## low-cristobalite SiO2(101) (single-silanol coverage: 4.9 nm⁻²), band of the Mo-Cl stretch of Cl bonded to Mo (mixed with the skeletal bend at Mo bonded to Cl and three O; one mode per cell) at the reacting site after the step O-SiMe3* + MoO2Cl2 → O-MoO2Cl* + SiMe3Cl (earlier: SiMe3(NMe2) binds at O-H and loses NMe2 as HNMe2), slab model with a cell area of 1.6 nm²
DFT (PBEsol) results
remark: not checked against measurements; the product may have lower forms; less sure, as it couples to atoms that were held; rough, from few k-points
absolute IR intensity A per cell (E ∥ surface, both directions summed): 79 km/mol